crystal optics for second-harmonic generation (r2SCAN+rVV10's bands, shifted to HSE06's gap) predicts that BaAl2S4 in Ama2 (wavelength: 1550) has a birefringence at 1550 nm of 0.083 and a shortest phase-matched harmonic of 412 nm.